Relaxed structures from a DFT study of Mo on Si's site at the C core of the basal 90° Shockley partial in SiC (P63mc)

They can include metastable forms and reference structures, such as a clean host or a free molecule. Learned potentials proposed many of the starting structures, and made any amorphous part.

The defect in the dipole's cell (C448MoSi447, charge -1, net moment 1 μB), relaxed in r2SCAN:
896
Lattice="19.5527 -20.1928 -1.5565 17.7566 20.1928 1.5522 0 0 12.3107" pbc="T T T"
Si 8.839 -2.476 -0.062
C 17.581 -17.964 -0.01
Si 19.376 -17.344 -0.004
C 19.458 -15.45 -0.005
Si 15.942 -14.793 -0.008
Si 21.25 -14.828 -0.005
C 15.971 -12.902 -0.009
C 21.286 -12.923 -0.008
Si 14.207 -12.271 -0.01
Si 19.515 -12.289 -0.008
Si 24.856 -12.313 -0.013
C 14.203 -10.397 -0.012
C 19.52 -10.396 -0.01
C 24.865 -10.399 -0.01
Si 12.427 -9.783 -0.013
Si 17.741 -9.763 -0.011
Si 23.084 -9.758 -0.01
Si 28.433 -9.76 -0.012
C 12.406 -7.909 -0.019
C 17.717 -7.87 -0.013
C 23.074 -7.846 -0.009
C 28.441 -7.829 -0.006
Si 8.879 -7.351 -0.028
Si 14.163 -7.269 -0.016
Si 19.486 -7.24 -0.012
Si 24.856 -7.199 -0.008
Si 30.233 -7.204 -0.014
C 8.877 -5.501 -0.047
C 14.116 -5.391 -0.019
C 19.432 -5.35 -0.013
C 24.827 -5.287 -0.004
C 30.258 -5.287 -0.019
Si 5.4 -4.827 -0.007
Si 10.624 -4.842 -0.031
Si 15.861 -4.738 -0.016
Si 21.197 -4.707 -0.012
Si 32.078 -4.688 -0.009
Si 26.616 -4.618 0.032
C 10.597 -2.982 -0.036
C 5.48 -2.949 0.003
C 15.754 -2.848 -0.015
C 21.083 -2.811 -0.016
C 32.16 -2.782 -0.013
Si 3.788 -2.244 0.022
Si 13.957 -2.233 -0.023
Si 19.261 -2.197 -0.014
Si 24.64 -2.117 0.01
Si 30.373 -2.107 -0.027
C 13.746 -0.35 -0.009
C 19.058 -0.312 -0.011
C 36.01 -0.304 -0.002
C 26.562 -2.684 0.091
C 4.053 -0.356 0.083
Si 5.973 0.208 0.099
Si 27.171 0.536 0.37
Si 9.323 0.231 1.401
Si 25.081 0.532 1.401
C 20.234 -17.982 1.539
C 22.124 -15.47 1.536
C 16.809 -15.431 1.53
Si 23.927 -14.859 1.53
Si 18.589 -14.809 1.532
C 13.327 -12.881 1.529
C 18.624 -12.912 1.53
C 23.957 -12.943 1.528
Si 16.858 -12.279 1.529
Si 22.182 -12.299 1.53
C 11.549 -10.41 1.527
C 16.858 -10.395 1.527
C 22.191 -10.396 1.529
C 27.54 -10.406 1.528
Si 9.772 -9.808 1.526
Si 15.082 -9.77 1.526
Si 20.408 -9.763 1.529
Si 25.76 -9.756 1.529
C 9.761 -7.945 1.517
C 15.057 -7.886 1.521
C 20.389 -7.862 1.528
C 25.76 -7.832 1.531
Si 11.519 -7.31 1.521
Si 16.818 -7.251 1.524
Si 22.165 -7.227 1.529
Si 27.547 -7.188 1.537
C 6.233 -5.489 1.532
C 11.491 -5.443 1.517
C 16.764 -5.366 1.523
C 22.116 -5.331 1.528
C 27.554 -5.267 1.548
Si 8.004 -4.928 1.5
Si 13.225 -4.768 1.519
Si 18.519 -4.723 1.525
Si 23.889 -4.677 1.532
Si 29.382 -4.655 1.534
C 8.018 -3.112 1.463
C 13.139 -2.879 1.522
C 18.404 -2.831 1.524
C 23.774 -2.783 1.533
C 29.452 -2.758 1.535
Si 11.358 -2.28 1.508
Si 16.595 -2.211 1.524
Si 21.936 -2.176 1.528
Si 33.115 -2.172 1.53
C 11.116 -0.392 1.539
C 16.381 -0.326 1.537
C 21.695 -0.294 1.524
C 33.359 -0.28 1.503
Si 14.546 0.289 1.545
Si 19.895 0.328 1.53
Si 35.162 0.336 1.527
Si 29.926 0.395 1.526
C 8.968 2.115 1.484
C 14.387 2.185 1.538
C 19.729 2.22 1.534
C 24.915 2.384 1.549
Si 10.76 2.768 1.518
Si 16.156 2.822 1.536
Si 21.472 2.863 1.535
Si 31.86 2.895 1.546
C 5.258 4.689 1.545
C 10.696 4.671 1.533
C 16.074 4.715 1.538
C 21.4 4.746 1.543
C 31.923 4.781 1.545
Si 7.064 5.31 1.524
Si 12.477 5.322 1.535
Si 17.842 5.355 1.54
Si 28.429 5.458 1.549
C 7.081 7.234 1.536
C 12.449 7.235 1.539
C 17.801 7.25 1.543
C 23.12 7.277 1.548
C 28.428 7.322 1.544
Si 10.658 7.859 1.54
Si 16.016 7.872 1.543
Si 21.342 7.882 1.545
Si 26.652 7.914 1.55
C 10.659 9.778 1.545
C 16.007 9.767 1.546
C 21.326 9.757 1.544
C 26.643 9.773 1.541
Si 14.23 10.406 1.546
Si 19.556 10.392 1.546
Si 24.866 10.378 1.543
C 24.862 12.243 1.541
C 14.249 12.312 1.55
C 19.566 12.281 1.548
Si 16.038 12.931 1.55
Si 21.341 12.891 1.547
C 2.878 -2.879 1.552
Si 6.348 -2.381 1.562
Si 27.66 -2.093 1.608
C 1.34 -0.32 1.558
Si 3.155 0.294 1.572
C 3.361 2.188 1.559
C 30.085 2.289 1.56
Si 5.198 2.779 1.551
Si 26.665 2.99 1.602
C 26.668 4.844 1.574
Si 23.15 5.4 1.551
C 16.091 14.824 1.553
C 21.38 14.769 1.551
Si 17.888 15.448 1.555
C 17.999 17.344 1.561
Si 16.254 17.994 1.557
C 28.156 -0.239 1.738
C 6.731 -0.549 1.803
C 8.238 -0.554 2.619
C 8.874 -5.507 3.046
Si 10.605 -4.828 3.048
C 10.557 -2.934 3.05
Si 8.782 -2.378 2.957
Si 24.682 -2.121 3.042
C 24.413 -0.239 2.997
C 30.819 -0.248 3.016
Si 22.557 0.358 3.043
Si 7.94 2.728 3.013
C 7.956 4.65 3.048
C 17.577 -17.964 3.07
Si 19.372 -17.343 3.075
C 19.456 -15.449 3.072
Si 15.953 -14.78 3.07
Si 21.247 -14.826 3.073
C 15.978 -12.895 3.069
C 21.284 -12.922 3.07
Si 14.209 -12.273 3.069
Si 19.513 -12.289 3.07
Si 24.857 -12.315 3.066
C 14.205 -10.4 3.066
C 19.519 -10.396 3.068
C 24.867 -10.4 3.068
Si 12.429 -9.789 3.063
Si 17.74 -9.764 3.066
Si 23.084 -9.759 3.068
Si 28.433 -9.76 3.069
C 12.411 -7.919 3.055
C 17.716 -7.872 3.064
C 23.075 -7.846 3.068
C 28.44 -7.829 3.076
Si 8.88 -7.357 3.059
Si 14.166 -7.274 3.058
Si 19.485 -7.241 3.066
Si 24.857 -7.201 3.069
Si 30.233 -7.204 3.078
C 14.122 -5.398 3.054
C 19.43 -5.351 3.065
C 24.83 -5.29 3.068
C 30.259 -5.287 3.086
Si 5.395 -4.833 3.08
Si 15.864 -4.74 3.061
Si 21.195 -4.709 3.066
Si 32.085 -4.695 3.077
Si 26.619 -4.621 3.076
C 5.469 -2.958 3.101
C 15.758 -2.848 3.063
C 21.076 -2.816 3.064
C 32.179 -2.801 3.081
C 26.57 -2.689 3.078
Si 3.769 -2.255 3.096
Si 13.961 -2.241 3.065
Si 19.257 -2.198 3.063
Si 30.411 -2.111 3.072
C 3.958 -0.357 3.123
C 13.691 -0.359 3.111
C 19.046 -0.315 3.06
C 35.996 -0.302 3.079
Si 11.813 0.227 3.144
Si 0.502 0.319 3.098
Si 17.242 0.312 3.064
Si 32.563 0.362 3.054
C 6.07 2.124 3.087
C 11.668 2.129 3.082
C 17.076 2.206 3.069
C 22.359 2.244 3.076
C 32.712 2.256 3.079
C 27.529 2.376 3.148
Si 2.495 2.824 3.1
Si 13.457 2.786 3.079
Si 18.829 2.842 3.071
Si 24.074 2.927 3.099
Si 34.489 2.871 3.08
Si 29.279 2.999 3.094
C 13.382 4.687 3.076
C 18.746 4.729 3.077
C 24.034 4.797 3.1
C 29.303 4.851 3.084
Si 9.763 5.283 3.069
Si 15.161 5.337 3.078
Si 20.504 5.371 3.081
Si 25.785 5.442 3.108
Si 31.073 5.438 3.084
C 9.761 7.214 3.078
C 15.125 7.242 3.081
C 20.465 7.258 3.083
C 25.771 7.307 3.092
Si 7.98 7.864 3.077
Si 13.336 7.863 3.081
Si 18.685 7.876 3.082
Si 23.995 7.898 3.087
Si 29.312 7.92 3.083
C 13.333 9.771 3.085
C 18.671 9.762 3.084
C 23.981 9.763 3.083
Si 11.554 10.422 3.084
Si 16.898 10.399 3.084
Si 22.207 10.381 3.084
C 11.567 12.347 3.087
C 16.915 12.297 3.088
C 22.206 12.255 3.086
Si 23.978 12.848 3.082
Si 18.696 12.915 3.088
Si 13.365 12.953 3.087
C 18.746 14.804 3.092
C 13.408 14.853 3.088
Si 20.532 15.422 3.092
Si 15.218 15.468 3.091
C 15.323 17.366 3.092
Si 18.906 17.977 3.101
Si 5.754 0.228 3.17
Si 27.877 0.564 3.444
Si 8.297 0.202 4.369
C 8.039 -3.027 4.535
Si 29.97 0.541 4.474
C 8.789 2.077 4.537
C 20.232 -17.98 4.615
C 22.123 -15.467 4.613
C 16.807 -15.433 4.61
Si 23.926 -14.856 4.61
Si 18.588 -14.81 4.612
C 13.325 -12.889 4.608
C 18.624 -12.913 4.609
C 23.956 -12.941 4.605
Si 16.858 -12.279 4.609
Si 22.181 -12.299 4.608
C 11.552 -10.412 4.604
C 16.858 -10.395 4.607
C 22.191 -10.396 4.607
C 27.539 -10.409 4.605
Si 9.774 -9.816 4.603
Si 15.082 -9.77 4.604
Si 20.409 -9.762 4.606
Si 25.761 -9.756 4.607
C 9.766 -7.958 4.593
C 15.057 -7.886 4.6
C 20.39 -7.86 4.605
C 25.759 -7.831 4.609
Si 11.523 -7.32 4.59
Si 16.819 -7.252 4.602
Si 22.167 -7.224 4.606
Si 27.542 -7.179 4.615
C 6.247 -5.479 4.609
C 11.5 -5.457 4.58
C 16.765 -5.368 4.601
C 22.123 -5.326 4.605
C 27.532 -5.243 4.626
Si 8.01 -4.883 4.577
Si 13.238 -4.791 4.596
Si 18.52 -4.725 4.603
Si 23.9 -4.67 4.605
Si 29.336 -4.604 4.611
C 2.872 -2.873 4.633
C 13.171 -2.911 4.598
C 18.407 -2.833 4.602
C 23.808 -2.768 4.596
C 29.335 -2.629 4.607
Si 11.4 -2.36 4.615
Si 6.356 -2.313 4.634
Si 16.604 -2.214 4.601
Si 21.948 -2.174 4.596
Si 33.125 -2.173 4.612
C 1.348 -0.32 4.647
C 16.409 -0.328 4.603
C 21.698 -0.295 4.571
C 33.358 -0.281 4.61
Si 14.596 0.291 4.61
Si 19.897 0.327 4.588
Si 35.158 0.337 4.621
Si 25.121 0.385 4.597
C 3.368 2.184 4.646
C 14.406 2.185 4.607
C 19.727 2.219 4.607
C 24.961 2.282 4.631
C 30.143 2.391 4.623
Si 10.685 2.683 4.601
Si 5.206 2.773 4.646
Si 16.167 2.826 4.609
Si 21.467 2.863 4.612
Si 31.894 2.938 4.62
C 10.658 4.622 4.611
C 5.26 4.683 4.629
C 16.078 4.717 4.614
C 21.398 4.748 4.619
C 26.666 4.831 4.65
C 31.943 4.81 4.621
Si 7.067 5.293 4.606
Si 12.456 5.298 4.613
Si 17.845 5.356 4.616
Si 23.144 5.412 4.626
Si 28.429 5.447 4.633
C 7.082 7.223 4.615
C 12.438 7.22 4.617
C 17.802 7.251 4.62
C 23.116 7.285 4.625
C 28.428 7.314 4.625
Si 10.655 7.857 4.617
Si 16.016 7.871 4.619
Si 21.34 7.885 4.623
Si 26.653 7.911 4.628
C 10.659 9.777 4.621
C 16.007 9.767 4.622
C 21.325 9.759 4.623
C 26.644 9.769 4.619
Si 14.23 10.407 4.622
Si 19.555 10.392 4.623
Si 24.867 10.375 4.622
C 24.863 12.24 4.62
C 14.249 12.314 4.625
C 19.565 12.281 4.627
Si 16.037 12.931 4.626
Si 21.339 12.889 4.626
C 16.089 14.825 4.629
C 21.375 14.767 4.631
Si 17.886 15.449 4.632
C 17.995 17.347 4.638
Si 16.248 17.995 4.634
Si 27.379 -2.065 4.673
C 6.551 -0.415 4.728
Si 3.17 0.291 4.678
Si 26.671 2.971 4.675
C 11.013 -0.53 4.802
C 26.895 -0.234 4.798
C 9.478 -0.563 5.532
Si 8.961 -2.394 5.998
C 17.581 -17.965 6.147
Si 15.942 -14.794 6.148
C 15.972 -12.903 6.146
C 21.286 -12.923 6.148
Si 14.208 -12.272 6.145
Si 19.515 -12.289 6.147
Si 24.857 -12.316 6.144
C 14.205 -10.399 6.143
C 19.52 -10.396 6.145
C 24.866 -10.401 6.146
Si 12.428 -9.788 6.142
Si 17.741 -9.763 6.144
Si 23.084 -9.758 6.146
Si 28.433 -9.76 6.144
C 12.409 -7.916 6.137
C 17.717 -7.871 6.142
C 23.074 -7.846 6.146
C 28.441 -7.83 6.149
Si 8.881 -7.364 6.127
Si 14.166 -7.277 6.141
Si 19.486 -7.24 6.143
Si 24.856 -7.2 6.148
Si 30.233 -7.204 6.141
C 8.886 -5.521 6.103
C 14.124 -5.401 6.139
C 19.433 -5.35 6.142
C 30.257 -5.287 6.136
Si 10.637 -4.887 6.137
Si 5.396 -4.828 6.144
Si 15.868 -4.744 6.141
Si 21.198 -4.707 6.142
Si 32.078 -4.688 6.147
C 10.646 -3.057 6.139
C 5.465 -2.949 6.148
C 15.771 -2.854 6.142
C 21.085 -2.812 6.138
C 32.16 -2.782 6.142
Si 13.984 -2.247 6.142
Si 19.265 -2.198 6.139
Si 30.373 -2.107 6.129
C 19.068 -0.313 6.136
C 24.235 -0.263 6.1
C 30.641 -0.215 6.081
Si 17.258 0.313 6.141
Si 22.491 0.348 6.123
Si 32.496 0.372 6.128
C 11.7 2.127 6.129
C 17.08 2.206 6.146
C 22.349 2.243 6.147
Si 7.958 2.713 6.125
Si 13.474 2.799 6.139
Si 18.832 2.841 6.149
C 7.963 4.642 6.144
C 13.39 4.695 6.149
Si 9.764 5.283 6.149
Si 19.375 -17.344 6.154
C 19.458 -15.45 6.151
Si 21.249 -14.828 6.153
C 24.827 -5.287 6.151
Si 26.616 -4.619 6.187
C 26.562 -2.684 6.246
Si 3.773 -2.247 6.177
Si 24.64 -2.118 6.165
C 4.029 -0.355 6.237
C 13.797 -0.359 6.15
C 36.004 -0.304 6.154
Si 11.995 0.231 6.185
Si 0.494 0.321 6.175
C 6.099 2.13 6.204
C 32.7 2.258 6.158
C 27.517 2.352 6.227
Si 2.491 2.829 6.179
Si 24.068 2.931 6.153
Si 29.271 2.947 6.177
Si 34.485 2.868 6.162
C 18.748 4.729 6.155
C 24.031 4.799 6.158
C 29.296 4.819 6.17
Si 15.166 5.342 6.152
Si 20.505 5.37 6.158
Si 25.785 5.439 6.182
Si 31.066 5.426 6.162
C 9.762 7.214 6.154
C 15.128 7.244 6.157
C 20.466 7.258 6.161
C 25.771 7.305 6.169
Si 7.98 7.861 6.155
Si 13.337 7.863 6.155
Si 18.686 7.877 6.159
Si 23.994 7.897 6.165
Si 29.313 7.92 6.161
C 13.335 9.769 6.159
C 18.671 9.762 6.161
C 23.982 9.76 6.161
Si 11.556 10.417 6.161
Si 16.898 10.399 6.161
Si 22.209 10.382 6.162
C 11.573 12.335 6.165
C 16.914 12.297 6.165
C 22.211 12.259 6.163
Si 18.695 12.916 6.166
Si 23.986 12.853 6.16
Si 13.367 12.951 6.166
C 13.413 14.85 6.17
C 18.743 14.804 6.17
Si 20.529 15.423 6.172
Si 15.221 15.467 6.17
C 15.329 17.364 6.174
Si 18.902 17.977 6.183
Si 5.905 0.225 6.308
Si 27.171 0.536 6.525
Si 9.424 0.179 7.375
C 8.046 -3.065 7.527
Si 8.016 -4.899 7.62
Si 25.08 0.532 7.556
C 8.988 2.086 7.597
C 20.235 -17.982 7.696
C 22.126 -15.47 7.694
C 16.809 -15.431 7.686
Si 23.93 -14.86 7.69
Si 18.588 -14.809 7.688
C 13.328 -12.881 7.685
C 18.624 -12.912 7.686
C 23.957 -12.943 7.685
Si 16.858 -12.279 7.684
Si 22.182 -12.299 7.687
C 11.55 -10.41 7.684
C 16.859 -10.395 7.683
C 22.191 -10.396 7.685
C 27.541 -10.407 7.682
Si 9.772 -9.811 7.683
Si 15.082 -9.771 7.683
Si 20.408 -9.763 7.684
Si 25.761 -9.756 7.684
C 9.763 -7.95 7.673
C 15.058 -7.888 7.68
C 20.389 -7.862 7.683
C 25.76 -7.832 7.686
Si 11.525 -7.322 7.682
Si 16.82 -7.252 7.681
Si 22.165 -7.227 7.684
Si 27.547 -7.188 7.692
C 6.243 -5.479 7.678
C 11.504 -5.465 7.682
C 16.768 -5.368 7.68
C 22.116 -5.332 7.684
C 27.554 -5.267 7.703
Si 13.235 -4.778 7.678
Si 18.522 -4.725 7.681
Si 23.889 -4.677 7.687
Si 29.382 -4.655 7.69
C 2.873 -2.88 7.706
C 13.167 -2.891 7.681
C 18.413 -2.833 7.679
C 23.774 -2.783 7.688
C 29.452 -2.758 7.69
Si 6.352 -2.381 7.686
Si 11.395 -2.302 7.669
Si 16.611 -2.213 7.682
Si 21.936 -2.176 7.683
Si 33.114 -2.172 7.686
C 11.194 -0.414 7.705
C 1.332 -0.32 7.713
C 16.425 -0.327 7.681
C 21.695 -0.295 7.68
C 33.358 -0.28 7.659
Si 3.144 0.295 7.736
Si 14.617 0.294 7.692
Si 19.896 0.327 7.685
Si 35.161 0.336 7.685
Si 29.926 0.395 7.681
C 3.359 2.19 7.719
C 14.405 2.19 7.68
C 19.729 2.219 7.689
C 30.085 2.289 7.715
C 24.914 2.384 7.705
Si 5.198 2.785 7.723
Si 10.772 2.763 7.669
Si 16.167 2.828 7.685
Si 21.472 2.862 7.691
Si 31.86 2.895 7.702
C 5.257 4.692 7.705
C 10.698 4.669 7.683
C 16.08 4.72 7.69
C 21.4 4.746 7.698
C 26.668 4.844 7.73
C 31.923 4.781 7.701
Si 7.068 5.297 7.684
Si 12.479 5.323 7.691
Si 17.846 5.357 7.693
Si 23.15 5.399 7.706
Si 28.429 5.457 7.705
C 7.083 7.226 7.693
C 12.449 7.235 7.695
C 17.803 7.252 7.697
C 23.12 7.277 7.704
C 28.428 7.321 7.7
Si 10.658 7.858 7.694
Si 16.018 7.874 7.696
Si 21.343 7.882 7.7
Si 26.652 7.911 7.706
C 10.659 9.778 7.699
C 16.008 9.768 7.699
C 21.327 9.758 7.7
C 26.643 9.769 7.698
Si 14.23 10.406 7.699
Si 19.556 10.392 7.701
Si 24.866 10.374 7.699
C 24.863 12.238 7.696
C 14.249 12.312 7.704
C 19.565 12.281 7.703
Si 16.037 12.93 7.705
Si 21.341 12.89 7.703
C 16.089 14.824 7.708
C 21.376 14.768 7.706
Si 17.885 15.448 7.711
C 17.994 17.343 7.718
Si 16.25 17.994 7.713
Si 27.659 -2.093 7.763
Si 26.665 2.989 7.757
C 6.731 -0.552 7.888
C 28.156 -0.239 7.893
C 8.251 -0.592 8.559
Si 8.795 -2.377 9.062
C 17.577 -17.964 9.226
Si 19.372 -17.343 9.231
C 19.456 -15.449 9.228
Si 15.952 -14.78 9.226
Si 21.247 -14.827 9.229
C 15.978 -12.895 9.225
C 21.284 -12.922 9.225
Si 14.209 -12.273 9.225
Si 19.513 -12.289 9.225
Si 24.86 -12.317 9.22
C 14.205 -10.4 9.223
C 19.52 -10.396 9.224
C 24.868 -10.401 9.223
Si 12.43 -9.789 9.222
Si 17.74 -9.764 9.223
Si 23.085 -9.759 9.224
Si 28.434 -9.759 9.223
C 12.413 -7.92 9.218
C 17.716 -7.872 9.221
C 23.075 -7.846 9.223
C 28.44 -7.828 9.232
Si 8.878 -7.345 9.207
Si 14.167 -7.273 9.218
Si 19.486 -7.241 9.222
Si 24.857 -7.201 9.224
Si 30.233 -7.204 9.233
C 8.871 -5.491 9.183
C 14.124 -5.396 9.216
C 19.431 -5.352 9.222
C 24.829 -5.29 9.224
C 30.259 -5.287 9.241
Si 5.397 -4.833 9.225
Si 10.608 -4.823 9.199
Si 15.867 -4.739 9.219
Si 21.195 -4.709 9.222
Si 32.085 -4.695 9.233
Si 26.619 -4.621 9.231
C 5.476 -2.968 9.23
C 10.559 -2.944 9.183
C 15.77 -2.849 9.22
C 21.078 -2.817 9.221
C 32.179 -2.801 9.237
C 26.57 -2.689 9.234
Si 3.779 -2.251 9.241
Si 13.979 -2.229 9.221
Si 19.26 -2.199 9.222
Si 24.681 -2.121 9.198
Si 30.411 -2.111 9.227
C 13.788 -0.345 9.22
C 19.051 -0.315 9.218
C 35.997 -0.302 9.236
C 24.412 -0.239 9.154
C 30.819 -0.248 9.172
Si 11.942 0.251 9.249
Si 17.251 0.313 9.225
Si 22.555 0.357 9.199
Si 32.563 0.362 9.211
C 6.096 2.118 9.24
C 11.709 2.157 9.213
C 17.077 2.207 9.225
C 22.358 2.244 9.232
C 32.712 2.256 9.235
Si 7.976 2.686 9.174
Si 13.479 2.804 9.223
Si 18.829 2.843 9.227
Si 34.488 2.871 9.236
Si 29.279 2.999 9.25
C 7.975 4.633 9.202
C 13.399 4.703 9.228
C 18.747 4.73 9.232
C 29.303 4.851 9.24
Si 9.776 5.287 9.224
Si 15.171 5.346 9.231
Si 20.504 5.371 9.236
Si 31.073 5.438 9.239
C 9.764 7.218 9.232
C 15.131 7.248 9.235
C 20.466 7.259 9.238
C 25.771 7.307 9.249
Si 7.983 7.862 9.232
Si 13.341 7.871 9.235
Si 18.686 7.877 9.237
Si 23.995 7.898 9.243
Si 29.312 7.92 9.239
C 13.335 9.776 9.238
C 18.671 9.763 9.239
C 23.982 9.762 9.239
Si 11.554 10.423 9.238
Si 16.898 10.4 9.239
Si 22.208 10.383 9.239
C 11.567 12.347 9.242
C 16.914 12.297 9.242
C 22.21 12.259 9.24
Si 18.695 12.915 9.243
Si 23.984 12.854 9.235
Si 13.365 12.954 9.242
C 18.745 14.803 9.248
C 13.408 14.853 9.244
Si 20.53 15.421 9.248
Si 15.218 15.468 9.247
C 15.323 17.366 9.249
C 3.971 -0.357 9.26
Si 5.806 0.214 9.31
Si 0.504 0.318 9.257
C 27.529 2.376 9.304
Si 2.498 2.823 9.26
Si 24.073 2.926 9.255
C 24.034 4.797 9.256
Si 25.785 5.442 9.263
Si 18.903 17.977 9.258
Si 27.877 0.564 9.599
Mo 8.741 0.13 10.583
Si 29.97 0.541 10.63
C 9.762 -7.946 10.746
Si 11.52 -7.308 10.748
C 11.492 -5.443 10.738
Si 8.007 -4.877 10.718
Si 13.228 -4.767 10.748
C 8.036 -3.018 10.672
C 13.142 -2.888 10.745
Si 11.358 -2.26 10.727
C 11.136 -0.421 10.722
C 21.695 -0.294 10.73
Si 19.893 0.327 10.749
C 8.918 2.193 10.734
Si 10.75 2.747 10.748
C 20.236 -17.98 10.768
C 22.125 -15.469 10.766
C 16.806 -15.433 10.765
Si 23.929 -14.859 10.761
Si 18.587 -14.81 10.767
C 13.324 -12.887 10.764
C 18.624 -12.912 10.765
C 23.957 -12.943 10.759
Si 16.858 -12.279 10.764
Si 22.182 -12.299 10.763
C 11.549 -10.409 10.76
C 16.858 -10.395 10.762
C 22.191 -10.396 10.762
C 27.54 -10.407 10.759
Si 9.772 -9.808 10.758
Si 15.082 -9.768 10.761
Si 20.409 -9.762 10.762
Si 25.761 -9.755 10.762
C 15.057 -7.884 10.758
C 20.391 -7.86 10.761
C 25.759 -7.83 10.765
Si 16.819 -7.251 10.759
Si 22.168 -7.224 10.762
Si 27.542 -7.178 10.77
C 6.245 -5.476 10.761
C 16.765 -5.367 10.759
C 22.123 -5.326 10.761
C 27.532 -5.243 10.782
Si 18.52 -4.724 10.76
Si 23.9 -4.67 10.761
Si 29.336 -4.604 10.766
C 2.886 -2.873 10.785
C 18.407 -2.832 10.76
C 23.808 -2.767 10.752
C 29.334 -2.629 10.762
Si 6.344 -2.308 10.766
Si 16.603 -2.211 10.761
Si 21.947 -2.174 10.754
Si 33.125 -2.173 10.768
Si 27.379 -2.065 10.829
C 6.539 -0.462 10.813
C 1.361 -0.321 10.801
C 16.412 -0.326 10.766
C 33.359 -0.281 10.766
Si 3.196 0.285 10.825
Si 14.596 0.294 10.766
Si 35.159 0.337 10.777
Si 25.12 0.385 10.753
C 3.381 2.18 10.799
C 14.406 2.192 10.765
C 19.724 2.219 10.765
C 24.961 2.282 10.786
C 30.143 2.391 10.778
Si 5.227 2.761 10.796
Si 16.166 2.828 10.766
Si 21.465 2.863 10.768
Si 31.894 2.938 10.776
Si 26.671 2.971 10.831
C 5.269 4.677 10.783
C 10.697 4.67 10.763
C 16.081 4.72 10.77
C 21.397 4.748 10.774
C 26.666 4.831 10.806
C 31.943 4.81 10.777
Si 7.078 5.285 10.759
Si 12.477 5.324 10.767
Si 17.846 5.357 10.772
Si 23.143 5.413 10.782
Si 28.429 5.447 10.788
C 7.086 7.22 10.768
C 12.451 7.238 10.772
C 17.804 7.252 10.775
C 23.116 7.285 10.781
C 28.428 7.315 10.78
Si 10.66 7.861 10.771
Si 16.019 7.875 10.775
Si 21.34 7.886 10.778
Si 26.653 7.912 10.784
C 10.66 9.78 10.776
C 16.008 9.769 10.778
C 21.325 9.76 10.778
C 26.643 9.77 10.775
Si 14.231 10.409 10.778
Si 19.555 10.393 10.779
Si 24.867 10.378 10.776
C 24.863 12.245 10.773
C 14.249 12.315 10.781
C 19.565 12.28 10.781
Si 16.038 12.931 10.782
Si 21.34 12.89 10.78
C 16.09 14.825 10.785
C 21.377 14.766 10.783
Si 17.887 15.45 10.788
C 17.997 17.347 10.795
Si 16.25 17.995 10.791
C 26.895 -0.234 10.953
C 8.818 -0.663 12.221
C 30.641 -0.215 12.236
C 24.235 -0.263 12.256
Si 11.906 0.25 12.262
Si 0.503 0.319 12.327
Si 17.24 0.313 12.307
Si 22.491 0.348 12.28
Si 32.496 0.372 12.283
C 6.127 2.122 12.349
C 11.699 2.155 12.291
C 17.073 2.206 12.308
C 22.349 2.243 12.303
C 32.7 2.258 12.313
Si 7.981 2.725 12.284
Si 2.496 2.825 12.328
Si 13.472 2.801 12.3
Si 18.828 2.84 12.307
Si 24.068 2.931 12.308
Si 29.271 2.947 12.332
Si 34.484 2.868 12.317
C 7.973 4.655 12.305
C 13.395 4.701 12.307
C 18.746 4.728 12.312
C 24.031 4.799 12.314
C 29.296 4.82 12.326
Si 9.775 5.294 12.301
Si 15.168 5.343 12.309
Si 20.504 5.37 12.314
Si 25.785 5.44 12.337
Si 31.066 5.427 12.317
C 9.766 7.222 12.31
C 15.131 7.246 12.313
C 20.465 7.257 12.316
C 25.771 7.306 12.325
Si 7.982 7.863 12.308
Si 13.342 7.869 12.312
Si 18.685 7.876 12.316
Si 23.994 7.898 12.32
Si 29.312 7.922 12.317
C 13.336 9.773 12.316
C 18.671 9.762 12.317
C 23.982 9.763 12.316
Si 11.556 10.418 12.317
Si 16.898 10.4 12.318
Si 22.209 10.383 12.317
C 11.573 12.336 12.321
C 16.915 12.298 12.321
C 22.211 12.26 12.318
Si 18.696 12.916 12.321
Si 23.986 12.857 12.314
Si 13.367 12.951 12.322
C 13.414 14.85 12.326
C 18.747 14.805 12.325
Si 20.535 15.425 12.326
Si 15.222 15.467 12.325
C 15.33 17.364 12.33
Si 18.912 17.978 12.337
C 27.518 2.352 12.382
